| formula | symmetry | case | functional | remark | result |
|---|---|---|---|---|---|
| interstitial Bi in amorphous TiN | - | relaxed from the largest voids, mean over sites | RPBE on r2SCAN geometries | not checked against measurements; a learned potential made the glass | solution energy (against bulk Bi) 2.37 eV |
| gas-phase reaction HfCp2Cl2 + cyclo[CH2SiH2CH2SiH2] → Hf(CH2SiH2CH2SiH2Cl)Cp2Cl | - | second reactant: a molecular model of a carbosilane ring of two Si; surface modeled: a low-k organosilicate | ωB97X-D3(BJ) | another of the model's groups binds in the highest saddle, which may lie too low | zero-point contribution to the activation enthalpy (from separated reactants, singlet path) 6.5 kJ/mol |
| Ir in place of one Pd atom 2.3 Å below the Pd(111) surface | - | - | rev-vdW-DF2 | - | height of Ir above the clean surface's top atoms -2.26 Å; displacement of Ir from the lattice site 0.00 Å; distance from Ir to the nearest Pd 2.73 Å; Bader charge of Ir 0.04 e; largest displacement of a host atom 0.04 Å |
| the reaction Al(CH3)2Cl2* + NiCl* → Al(CH3)Cl2* + Ni(CH3)Cl* on Al-terminated NiAl(100) | - | - | harmonic transition-state theory on optB88-vdW//rev-vdW-DF2 | the same calculation in rev-vdW-DF2 missed its lab check on barriers; the saddle is only one stage's, and another may be higher; DFT didn't follow the whole path | log10 of the forward rate constant in s⁻¹ (200 °C, per site at unit coverages) 8.1; log10 of the forward rate constant in s⁻¹ (300 °C, per site at unit coverages) 8.8; log10 of the forward rate constant in s⁻¹ (400 °C, per site at unit coverages) 9.3; log10 of the backward rate constant in s⁻¹ (300 °C, per site at unit coverages) 3.0 |
| amorphous SiO$_{2}$ with a surface OH density of 4.1 nm⁻² | - | reaction (O)2SiH(NMe2)* + H2O → (O)2SiH(OH)* + HNMe2 (co-reactant's ligand exchange; following O-H* + SiH(NMe2)3 → O-SiH(NMe2)2* + HNMe2 and then O-H* + O-SiH(NMe2)2* → (O)2SiH(NMe2)* + HNMe2; the grafted Si is bonded to two O of the surface), 1.45 nm² cell | transition-state theory on HSE06-D3(BJ)//r2SCAN+rVV10 with a CCSD(T) cluster correction | r2SCAN+rVV10 missed its lab check on barriers; one patch of a glass that a learned potential made | log10 of the rate of crossing the barrier in s⁻¹ (from the gas at 1 Torr, per free site, 100 °C) -3.3; log10 of the rate of crossing the barrier in s⁻¹ (from the gas at 1 Torr, per free site, 200 °C) -2.3; log10 of the rate of crossing the barrier in s⁻¹ (from the gas at 1 Torr, per free site, 300 °C) -1.7; log10 of the rate of crossing the barrier in s⁻¹ (from the gas at 1 Torr, per free site, 400 °C) -1.2; log10 of the rate constant of crossing the barrier in s⁻¹ (from the adsorbed state, 100 °C) 1.6; log10 of the rate constant of crossing the barrier in s⁻¹ (from the adsorbed state, 200 °C) 3.8 |
| one strontium atom on free-standing monolayer 1H-MoSe$_{2}$ with one molybdenum vacancy | - | - | rev-vdW-DF2 on r2SCAN+rVV10 geometries | the same calculation in r2SCAN+rVV10 missed its lab check | binding energy (at its deepest site, against the free atom, positive if bound) 4.45 eV; energy relative to the free atom (at the transition state for passing through) -2.82 eV; energy relative to an adatom on the pristine sheet (at its deepest site) -3.45 eV; energy relative to an adatom on the pristine sheet (at the transition state for passing through) -1.82 eV |
| w-AlN | - | titanium–oxygen complex ($\mathrm{Ti_{Al}}$–$\mathrm{O_{N}}$), charge +1, spin 1/2, about Cs symmetry, nucleus: Ti with 3 N at 1.94 to 2.07 Å and 1 O at 2.10 Å, part of the defect and with the most spin | DD-PBE0 on HSE06 geometries | not checked against measurements | quadrupole coupling eQVzz/h of ⁴⁷Ti -30.7 MHz |
| GaAlAs$_{2}$ (space group P-4m2) with 12.5% of the Ga atoms replaced by Cd (1.4×10²¹ cm⁻³) | - | ordered alloy, periodic array of neutral dopants, at the undoped r2SCAN lattice, no spin-orbit coupling | TASK on r2SCAN geometries | the same calculation in HSE06 missed its lab check | theoretical change in the band gap (undoped host with as many holes in jellium) 0.029 eV; optical effective mass (undoped host with as many holes in jellium) 0.507 m_e; unscreened plasma energy (undoped host with as many holes in jellium) 1.93 eV |
| cubic Pb | No. 225 | (111) cleavage, cut between atomic planes 2.88 Å apart | PBEsol on rescaled r2SCAN geometries | not checked against measurements | relaxed work of separation (both faces together, in the 1×1 cell) 0.741 J/m²; rigid work of separation (both faces together, unrelaxed) 0.782 J/m²; peak traction (in rigid separation, estimated at r2SCAN's peak opening) 5.01 GPa |
| Sc substituting for one Si atom at a depth of 0.4 Å in Sc-terminated ScSi(010) | - | axes c < a < b | rev-vdW-DF2 | run without spin, though it may be magnetic | height of Sc above the clean surface's top atoms 0.32 Å; displacement of Sc from the lattice site 0.72 Å; distance from Sc to the nearest Si 2.81 Å; distance from Sc to the nearest Sc 2.86 Å; Bader charge of Sc 0.27 e; largest displacement of a host atom 0.21 Å |
| bare Co(0001) | - | Cl atom (bonded to Zr, and to Co of the surface; one of 2 alike) of intact adsorbed ZrCl4, coverage 1.19 per nm² | r2SCAN ΔSCF on r2SCAN+rVV10 geometries | its lab check passed, but had no case like this | core-level Cl 2p3/2 binding energy (from the Fermi level, calibrated to one measured line) 198.48 eV |
| ordered Hf$_{0.5}$Zr$_{0.5}$O$_{2}$ | No. 7 | rhodium atom occupying a hafnium lattice site, polar orthorhombic phase, Hf and Zr in alternate (001) planes, charge -2, spin 1/2, about C1 symmetry, nucleus: O with 1 Hf at 2.03 Å and 2 Zr at 2.03 to 2.12 Å, 2.83 Å from the atom with the most spin | DD-PBE0 on HSE06 geometries | - | isotropic ¹⁷O hyperfine coupling a -10.9 MHz; axial ¹⁷O hyperfine coupling b (A∥ = a + 2b) -1.65 MHz; quadrupole coupling eQVzz/h of ¹⁷O 0.85 MHz; net spin on the atom (in its Voronoi cell) 0.014 electrons |
| perovskite-phase BaTiO$_{3}$ with Sr occupying 1 of the Ba sites and Hf occupying 1 of the Ti sites in 8 formula units | - | one quasi-random cell, stress-free | LDA | not checked against measurements | energy relative to 0.875 perovskite BaTiO3 + 0.125 perovskite SrHfO3 7.0 meV per formula unit |
| NbSi2 | P6222 | Na migration by the vacancy mechanism, on Si's site, paired with a vacancy of Si, rich limits set by the pure elements or spontaneous vacancies, ignoring other compounds | r2SCAN | this method missed its lab check; diffusion in real samples may be far faster | activation energy of diffusion with equilibrium vacancies (Nb-rich) 2.39 eV; activation energy of diffusion with equilibrium vacancies (Si-rich) 3.19 eV |
| diamond (C) | - | native carbon interstitial, charge -1, D2 but nearly D2d symmetry, local vibrational mode: the highest of 2, mainly a stretch of C-C | PBEsol at r2SCAN's lattice | - | harmonic wavenumber 1889 cm-1 |
| Hf at an W site in a-W$_{50}$Si$_{20}$N$_{30}$ | - | mean over sites | PBEsol on r2SCAN geometries | not checked against measurements; a learned potential made the glass; some hops differ from the host atom's; only 2 sites gave a value; sites were chosen for an easy hop of the host's atom | binding energy to a neighbouring W vacancy (positive if they attract) 0.21 eV; activation energy of the vacancy hop relative to W's own (barrier difference less binding) -0.78 eV |